The etch step (*Ge)GeH2Cl + HF(g) → *GeH + GeH2ClF(g) (HF breaking the last Ge-Ge back bond) on Ge(111), with one H on each top Ge atom (1.25 nm² cell) was studied in transition-state theory on r²SCAN+rVV10 (remark: this method missed its lab check on barriers), where its log10 of the rate of crossing the barrier in s⁻¹ (from the gas at 1 Torr, per free site, 25 °C) equals -22.9, its log10 of the rate of crossing the barrier in s⁻¹ (from the gas at 1 Torr, per free site, 250 °C) equals -11.8, its log10 of the rate of crossing the barrier in s⁻¹ (from the gas at 1 Torr, per free site, 600 °C) equals -5.8, its log10 of the rate constant of crossing the barrier in s⁻¹ (from the adsorbed state, 25 °C) equals -18.6, its log10 of the rate constant of crossing the barrier in s⁻¹ (from the adsorbed state, 250 °C) equals -5.5 and its log10 of the rate constant of crossing the barrier in s⁻¹ (from the adsorbed state, 600 °C) equals 1.4.

Within transition-state theory on RPBE//r²SCAN+rVV10, the reaction O-VCl3* + H2O → O-VCl2(OH)* + HCl (co-reactant's ligand exchange; following O-H* + VCl4 → O-VCl3* + HCl; the grafted V is bonded to one O and one OH of the surface) on α-cristobalite SiO₂(101) surface with a single-silanol density of 4.9 nm⁻² (1.63 nm² cell) (remark: r2SCAN+rVV10 missed its lab check on barriers) is found to have a log10 of the rate of crossing the barrier in s⁻¹ (from the gas at 1 Torr, per free site, 200 °C) of 2.3, a log10 of the rate of crossing the barrier in s⁻¹ (from the gas at 1 Torr, per free site, 300 °C) of 2.2, a log10 of the rate of crossing the barrier in s⁻¹ (from the gas at 1 Torr, per free site, 400 °C) of 2.1, a log10 of the rate constant of crossing the barrier in s⁻¹ (from the adsorbed state, 100 °C) of 5.6, a log10 of the rate constant of crossing the barrier in s⁻¹ (from the adsorbed state, 200 °C) of 7.0 and a log10 of the rate constant of crossing the barrier in s⁻¹ (from the adsorbed state, 300 °C) of 7.9.

The etch step Br2(g) → Br (held as an anion, near the surface but with no covalent bond to it) + Br (on a further Si and a further Si), with the surface's Si-Si parted (the first reaction of Br2 near the Si-Si back bond of (*Si)2(*SiH)SiBr) on Si(100)(2×1) with two H atoms per dimer (one on each Si) (1.18 nm² cell) was studied in transition-state theory on HSE06-D3(BJ)//r²SCAN+rVV10 (remark: r2SCAN+rVV10 missed its lab check on barriers; another bond may react more easily), where its log10 of the rate of crossing the barrier in s⁻¹ (from the gas at 1 Torr, per free site, 25 °C) equals -0.2, its log10 of the rate of crossing the barrier in s⁻¹ (from the gas at 1 Torr, per free site, 250 °C) equals 0.6, its log10 of the rate of crossing the barrier in s⁻¹ (from the gas at 1 Torr, per free site, 600 °C) equals 1.1, its log10 of the rate constant of crossing the barrier in s⁻¹ (from the adsorbed state, 25 °C) equals 3.4, its log10 of the rate constant of crossing the barrier in s⁻¹ (from the adsorbed state, 250 °C) equals 7.0 and its log10 of the rate constant of crossing the barrier in s⁻¹ (from the adsorbed state, 600 °C) equals 8.9.